First-principles data

amorphous SiO2 with 4.1×10¹⁴ OH/cm², reaction O-H* + HfCp(NMe2)3 → O-Hf(C5H5)(NMe2)2* + HNMe2 (HfCp(NMe2)3 = (cyclopentadienyl)tris(dimethylamido)hafnium) at a full inhibitor layer of butylphosphonic acid (bound by BuPO3H2 + OH* → PC4H10O3* + H2O; 3.4 per nm²), 1.45 nm² supercell by r2SCAN+rVV10 (remark: not checked against measurements; one patch of a glass that a learned potential made; the separated products may be too high; the slab has a lower form) => reaction energy between isolated reactants and isolated products 0.31 eV
clean Mo(110) surface, reaction Mo(NMe2)4 → Mo(NMe2)3* + NMe2* (Mo(NMe2)4 = tetrakis(dimethylamido)molybdenum) at a full inhibitor layer of bis(dimethylamino)dimethylsilane (bound by SiMe2(NMe2)2 → SiC6H17N2* + ½ H2; 2.0 per nm²), less one molecule per cell,, 1.54 nm² supercell by rev-vdW-DF2//r2SCAN+rVV10 (remark: not checked against measurements; the inhibitors move aside, over an unknown barrier) => ΔE_rxn (separated reactants → adsorbed products) -1.64 eV
cyclo[C(CF3)CHC(CF3)OSiHO]_ads → cyclo[C(CF3)CHC(CF3)OSiO]_ads + H_ads at the rhodium (111) surface by rev-vdW-DF2 (remark: not checked against measurements) => energy change of the surface reaction, each species adsorbed on its own 0.17 eV
the reaction CH3CH2CH2CH3* → CH3CH2CH2CH2* + H* on Ru(0001) by RPBE//rev-vdW-DF2 (remark: not checked against measurements) => energy change of the surface reaction, each species adsorbed on its own 0.13 eV
fluorine loss from adsorbed SiHF3 (SiHF3* → SiHF2* + F*) on the Si/Ti-terminated C54-TiSi2(131) slab with bulk axes a < b < c by rev-vdW-DF2 (remark: not checked against measurements) => energy change of the surface reaction, each species adsorbed on its own -0.79 eV
CH2C(N)CHO* + O* → CH2C(N)CO* + OH* on Cu(111) by rev-vdW-DF2 (remark: not checked against measurements) => energy change of the surface reaction, each species adsorbed on its own 0.32 eV
CNH2* → NH2* + C* on Ir(111) by optB88-vdW//rev-vdW-DF2 (remark: not checked against measurements) => energy change of the surface reaction, each species adsorbed on its own 0.45 eV
MoNF4_ads + H_ads → MoNF3_ads + HF_ads on Mo2N(001) (β phase, Mo/N-terminated) by rev-vdW-DF2 (remark: this method puts whole depositions too far uphill) => energy change of the surface reaction, each species adsorbed on its own 0.86 eV
non-crystalline Al2O3, reaction Al-O + H2S → Al-SH + H-O of one molecule with one Al-O bond, representative scissile bond of 1.75 Å, attacked Al center 4-fold coordinated by O, departing O 3-fold by Al, angled 123° and 132° from that bond by r2SCAN+rVV10 (remark: this method missed its lab check on reaction energies; a learned potential made the glass; other bonds change too; the search is unsure in glasses with a metal; the attacked bond doesn't fully break) => net reaction energy E_rxn (reference: molecule in vacuum and empty glass matrix, negative values favorable) 3.09 eV
amorphous HfO2 with 6.7×10¹⁴ OH/cm², reaction Hf(NMe2)4 → HfC8H24N4(H)* (in which the surface's O-H bond parts, with what it took from the surface in brackets; Hf(NMe2)4 = tetrakis(dimethylamido)hafnium) at a full inhibitor layer of pivalic acid (bound by tBuCOOH + OH* → C5H9O2* + H2O; 3.3 per nm²), 1.19 nm² supercell by optB88-vdW//r2SCAN+rVV10 (remark: not checked against measurements; a product has no bond to the surface, and might desorb; one patch of a glass that a learned potential made) => ΔE_rxn (separated reactants → adsorbed products) 0.22 eV
amorphous InGaZnO4 with 6.9×10¹⁴ OH/cm², reaction MoO2Cl2 → MoO2Cl* + Cl* at a full inhibitor layer of aniline (bound by aniline + OH* → C6H6N* + H2O; 4.3 per nm²), 1.16 nm² supercell by r2SCAN+rVV10 (remark: not checked against measurements; one patch of a glass that a learned potential made; the slab has a lower form) => ΔE_rxn (separated reactants → adsorbed products) -0.70 eV
non-crystalline SiCN hydrogenated to 39 at.% H (cell formula Si36N22C28H54), reaction Si-C + NH3 → Si-NH2 + H-C of one molecule with one Si-C bond, single site chosen for a low-energy transition state: bond length 1.92 Å, Si under attack with 2 N and 2 C neighbors, departing C with 1 H and 3 Si neighbors and angles to the bond of 93°, 102° and 146° by r2SCAN on r2SCAN+rVV10 geometries (remark: the same calculation in r2SCAN+rVV10 missed its lab check on reaction energies; the glass is a bond-switching model) => net reaction energy E_rxn (reference: molecule in vacuum and empty glass matrix, negative values favorable) -0.36 eV
CH2NH* → CH2* + NH* on Co(0001) by optB88-vdW//rev-vdW-DF2 (remark: not checked against measurements) => energy change of the surface reaction, each species adsorbed on its own -0.38 eV